Calculations on initially pristine α-MoO3(010) with HBr adsorbed at 7.0 nm⁻² (1.29 nm² cell) with r²SCAN+rVV10 (remark: a rebuilt layer, which a real surface needn't reach; the slab may be too thin) yield an initial-state mean Bader charge of the surface oxygen atoms that go on to bond 1 added H of -1.13 e, an avg. Bader partial charge, surface O carrying 1 added H, after modification of -1.21 e, a mean interatomic distance, prior to modification, along the O–Mo back bonds that stay intact, for surface O binding 1 added H of 1.938 Å and a post-modification average O–Mo back-bond distance (unbroken bonds) at surface O sites with 1 added H of 1.934 Å.
With r2SCAN meta-GGA, we obtain for interfacial Zr at coincident Mo(110)/3C-SiC(111) (Si-terminated) (one solute atom per 0.84 nm², matched at 6:5 surface cells, rotated by 19.5°, SiC strained by 2.3% and 0.2%) (remark: not checked against measurements; an idealized interface, with no sites tried inside the SiC; includes a transfer of charge that parted faces wouldn't have) a fracture-surface segregation energy of a solute from a substitutional site in bulk Mo to the SiC fracture surface, negative if bound of -0.12 eV.
With rev-vdW-DF2, we obtain for the reaction AlH(CH3)2* → AlH(CH3)* + CH3* on Al/Ni-terminated NiAl(110) precovered with 2.4 dmap per nm² (1.64 nm² cell, dmap: 1-dimethylamino-2-propoxide) (remark: this method missed its lab check on clean surfaces' barriers; the layer has a lower arrangement that the search missed; any barrier to entering the layer is left out) an ETS − E(gas-phase reactant) of -0.91 eV.
Calculations on the reaction CH3* + H* → CH4(g) (recombinative desorption) at facing atoms of two dimer rows (Ge-CH3 and Ge-H) on otherwise uncovered silicon (001) surface with 2×1 periodicity (2.36 nm² cell) with r²SCAN+rVV10 (remark: a bare dimer is flat rather than buckled in some state; a state with two lone dangling bonds may have a lower, spin-polarized form) yield a ZPE contribution to the reaction energy, taken to the separated products of 0.01 eV.
With r2SCAN meta-GGA, we obtain for a S interstitial defect in cubic platinum (Pt) in Fm-3m (another low site, S next to 6 Pt, 1.97 Å from the nearest ideal Pt site) (remark: run without spin, though r2SCAN would give the crystal moments) a d_min(S-Pt) of 2.20 Å.
With r2SCAN meta-GGA, we obtain for Ru impurity at the Σ9 (114)[1-10] symmetric tilt grain boundary in face-centered cubic Rh (one solute atom per 1.23 nm²) (remark: this method missed its lab check) an impurity segregation energy from substitutional solution in bulk rhodium, energetically most favourable site (negative if bound) of -0.06 eV.
Calculations on a gain peak (mostly the C-C stretch of CH bonded to two C and Ru) in the infrared difference spectrum (after less before, reacting groups only, field normal to the surface, 20 cm-1 line width) of the step N-H* + RuCp2 → N-Ru(C5H5)* + CpH on β-Si3N4(0001) functionalized with NH2 at 6.0/nm² and NH at 6.0/nm² (1.5 nm² cell) with r²SCAN+rVV10 (remark: such values missed their lab check in r2SCAN+rVV10; the product may have lower forms) yield a harmonic frequency ω of 1117 1/cm.
With HSE06 on r²SCAN geometries, we obtain for an O atom (bonded to 3 Ga; 2.83 Å from the defect) at an O vacancy holding two H (charge 0; as two H on metals; the missing O was bonded to 3 Ga; nearest metals Ga at 1.9 Å, Ga at 2.2 Å, Ga at 2.6 Å, Ga at 2.7 Å and Ga at 2.9 Å) in amorphous-phase Ga2O3 (remark: such values missed their lab check; a learned potential made the glass) an electric quadrupole coupling constant C_Q of the O-17 nucleus of 5.64 MHz.
With r²SCAN with half a core hole, we obtain for an O atom (neighbours Zn at 1.86 Å (which has 4 O), In at 2.03 Å (5 O), In at 2.12 Å (5 O); 2.11 Å from the defect) at an O vacancy (charge +2; the missing O was bonded to 3 In; nearest metals In at 2.1 Å, In at 2.1 Å, In at 2.7 Å, Zn at 3.0 Å and In at 3.8 Å) in a-In-Zn-O (cation ratio In:Zn = 5:1) (remark: such values missed their lab check; a learned potential made the glass) an O K-edge onset energy relative to that of the same atom in the defect-free cell of -0.10 eV and a ΔE_centroid (O K-edge XAS, relative to the same atom without the defect) of -0.17 eV.
Calculations on substitutional Si on the La site in hexagonal lanthanum(III) oxide in P-3m1 (charge +1, nearly C3v symmetry, atom: the defect's Si, with 4 O as neighbours) with r2SCAN meta-GGA yield an Einstein wavenumber ν̃_E in the stiffest direction with the remaining atoms held fixed of 648 1/cm, an Einstein wavenumber along the intermediate principal axis (all other atoms fixed) of 644 1/cm and a ν̃_E (softest axis, all other atoms fixed) of 574 1/cm.
With transition-state theory on HSE06-D3(BJ)//r²SCAN+rVV10 with a ωB97M-V cluster correction, we obtain for the reaction O-Sn(NMe2)3* + H2 → O-SnH(NMe2)2* + HNMe2 (co-reactant's ligand exchange; following O-H* + Sn(NMe2)4 → O-Sn(NMe2)3* + HNMe2; the grafted Sn is bonded to one O of the surface) on hydroxylated α-cristobalite SiO2(101) (single silanols, 4.9 OH/nm²) (1.63 nm² cell) (remark: r2SCAN+rVV10 missed its lab check on barriers) a log10 of the reaction rate per free site (s⁻¹) from the gas phase at 1 Torr and 100 °C of -8.7, a log10 of the reaction rate per free site (s⁻¹) from the gas phase at 1 Torr and 200 °C of -6.0, a log10 of the reaction rate per free site (s⁻¹) from the gas phase at 1 Torr and 300 °C of -4.3 and a log10 of the reaction rate per free site (s⁻¹) from the gas phase at 1 Torr and 400 °C of -3.1.
With HSE06 hybrid DFT, we obtain for a defect pair of substitutional O on the As site and substitutional B on the Ga site in gallium monoarsenide (GaAs) (charge 0, spin 1/2, about C3v symmetry, nucleus: O with 3 Ga at 1.99 Å, part of the defect, 3.58 Å from the atom with the most spin) (remark: this charge is never the stable one) a ¹⁷O A-tensor eigenvalue of smallest magnitude of -34.8 MHz, a ¹⁷O principal hyperfine coupling constant (middle by magnitude) of -34.8 MHz, an oxygen-17 hyperfine interaction tensor eigenvalue farthest from zero of -38.5 MHz and a core contribution to the ¹⁷O Fermi contact term of 0.01 MHz.